At the rev-vdW-DF2//r2SCAN+rVV10 level, the removal of one surface atom as NH3(g) on GaN(0001) (0.75 ML NH2 and 0.25 ML NH3 filling the Ga top sites) + 1.0 HF adsorbed per nm² (1.05 nm² supercell) (remark: not checked against measurements; an upper bound; the polar slab has an unscreened field) shows an energy required for removal at the least strongly held site found, any ligands being taken from the surface of 0.30 eV.
According to r2SCAN+rVV10//rev-vdW-DF2, the reaction Ni(tmeda)Cl2* → NiCl2* + tmeda* on Al/Ni-terminated NiAl(110) precovered with 5.5 C2H5 per nm² (1.64 nm² cell, tmeda: tetramethylethylenediamine) (remark: the same calculation in rev-vdW-DF2 missed its lab check on clean surfaces' barriers; the layer has a lower arrangement that the search missed; the search may have missed a lower arrangement of the layer; DFT didn't follow the whole path; may be bound too weakly, as this method favours another spin) has an activation energy from the adsorbed reactant of 0.76 eV.
At the rev-vdW-DF2 level, the band of the Hf-Cl stretch of Cl bonded to Hf (mixed with the Zn-S stretch of SH bonded to Hf and Zn; one mode per cell) at the reacting site after the step S-H* + HfCl4 → S-HfCl3* + HCl on zinc-blende ZnS(110) with 1 ML of H2S (one per surface Zn), one-third dissociated into SH and H (1.2 nm² surface cell) (remark: the product may have lower forms) shows a wave number (harmonic) of 308 cm⁻¹.
According to r²SCAN, interstitial H (charge +1) in amorphous In-Ga-Zn-O (In:Ga:Zn = 3:2:1) (remark: not checked against measurements; a learned potential made the glass; with the core hole its sign may differ; some sites include a lasting rearrangement of the glass) has a site-to-site 1σ variation in the initial-state O 1s CLS for 32 sites, each an average over O within 4 Å of the defect other than hydroxyl O, relative to the same atoms without the defect of 0.06 eV.
At the PBEsol + Landauer transport level, Ti segregated at the fcc Al Σ5 (210)[001] symmetric tilt GB (Al-site substitution, solute areal density 1.12 nm⁻²) (remark: the same calculation in r2SCAN missed its lab check on pure metals' clean boundaries; may not be converged) shows a solute contribution to the specific grain boundary resistance of 0.088 fΩ m², a resistance-area product of 0.474 fΩ m², an average electron reflection coefficient of 41.5 % and a specific Landauer conductance (per unit area) of 0.8743 ×10¹⁵ S/m².
At the PBE0-D4//rev-vdW-DF2 level, solid Fe(C5H4Br)2 (C5H4Br has SMILES Brc1ccc[cH-]1) (molecular lattice, space group P21, primitive-cell Z = 2) (remark: the same calculation in rev-vdW-DF2 missed its lab check on differences between like compounds; melting and decomposition are ignored; this method overstates metal-organics' vapor pressures, on average over tenfold) shows a base-10 logarithm of the vapor pressure in Pa at 25 °C of 0.6, a base-10 logarithm of the vapor pressure in Pa at 50 °C of 1.7, a base-10 logarithm of the vapor pressure in Pa at 100 °C of 3.6, a base-10 logarithm of the vapor pressure in Pa at 150 °C of 5.0 and a sublimation temperature at 1 Torr vapor pressure of 332 K.
At the ωB97M-V/C-PCM//B3LYP-D4 level, the aqueous cleavage of the Si-Si bond of Si(OH)3-SiH2CH3 (a cluster model of carbon-doped silicon) by water (pure water, 3 explicit water molecules added, via the associative pathway) (remark: this method missed its lab check; the change with temperature is unreliable) shows a log10(k_Eyring/s⁻¹) per bond at 80 °C in pure water of -7.9 and a log10(k_Eyring/s⁻¹) per bond at 160 °C in pure water of -5.7.
At the RPBE//r2SCAN+rVV10 level, the etch step (*Si)2(*SiF)SiF + HF(g) → (*Si)2SiF2 + *SiHF (HF breaking the Si-Si dimer bond; biaxially strained by +2%) on Si(100)-(2×1), with one F on each dimer atom (1.23 nm² cell) (remark: not checked against measurements) shows an energy change on adsorption of the intact reactant (negative if bound) of -0.04 eV.
According to harmonic transition-state theory on r2SCAN+rVV10//rev-vdW-DF2, the reaction Rh(Me-amd)(CO)2* → Rh(CO)2* + Me-amd* on Rh(111) precovered with 23.5 B per nm² (1.57 nm² cell, Me-amd: N,N'-dimethylacetamidinate) (remark: the same calculation in rev-vdW-DF2 missed its lab check on clean surfaces' barriers; the surface itself rearranges; an adsorbed state may be short-lived; the layer has a lower arrangement that the search missed; the search may have missed a lower arrangement of the layer; DFT didn't follow the whole path; the slab's lower magnetic state isn't used; may be too fast, as any rise to the separated fragments isn't counted) has a log10(k1/s⁻¹), forward step, T = 200 °C of 7.2, a log10(k1/s⁻¹), forward step, T = 300 °C of 8.4 and a log10(k1/s⁻¹), forward step, T = 400 °C of 9.2.
At the transition-state theory on RPBE//r2SCAN+rVV10 level, the reaction O-H* + O-Zr(OH)3* → (O)2Zr(OH)2* + H2O (condensation; following O-H* + ZrCl4 → O-ZrCl3* + HCl and then O-ZrCl3* + H2O → O-ZrCl2(OH)* + HCl and then O-ZrCl2(OH)* + H2O → O-ZrCl(OH)2* + HCl and then O-ZrCl(OH)2* + H2O → O-Zr(OH)3* + HCl; the grafted Zr is bonded to one O and two OH of the surface) on hydroxylated α-Al2O3(0001) surface bearing 15.3 bridging OH per nm² (cell area 1.37 nm²) (remark: not checked against measurements; the products lie above the transition state) shows a log₁₀ k at 100 °C (barrier crossing, k in s⁻¹) of 4.4, a log₁₀ k at 200 °C (barrier crossing, k in s⁻¹) of 6.3, a log₁₀ k at 300 °C (barrier crossing, k in s⁻¹) of 7.5 and a log₁₀ k at 400 °C (barrier crossing, k in s⁻¹) of 8.4.
At the r2SCAN+rVV10 level, FE Hf0.5Zr0.5O2(111) (Pca2_1) between (111)-oriented platinum plates with no voltage across them (6 cation planes thick, ordered alloy, fcc Pt strained to fit the film, abrupt single-domain model, polarization counted from cubic fluorite, with 1/2 H added for each outermost cation at its top interface, polarized away from the top interface, at the interface that the polarization points away from) (remark: not checked against measurements) shows an areal number density of film Zr to electrode Pt contacts of 6.6 per nm², a closest Zr(film)···Pt(electrode) contact of 3.30 Å, an average Zr(film)–Pt(electrode) bond length of 3.43 Å, an areal number density of film Hf to electrode Pt contacts of 11.0 per nm², a closest Hf(film)···Pt(electrode) contact of 3.32 Å and an average Hf(film)–Pt(electrode) bond length of 3.55 Å.
According to r2SCAN on HSE06 geometries, a Mg–Ti defect pair (MgIn–TiIn) in bixbyite indium oxide (charge +1, spin 1/2, on the In site with 6 O at a mean 2.18 Å and the In site with 6 O at a mean 2.19 Å, about C1 symmetry, nucleus: O with 1 Ti at 1.93 Å, 1 In at 2.36 Å and 1 Mg at 2.48 Å, with the most spin) (remark: a lower, rearranged state exists) has an electric quadrupole interaction constant eQV_zz/h of O-17 of -8.86 MHz and an integrated spin magnetization in the atom's Voronoi volume of 0.590 electrons.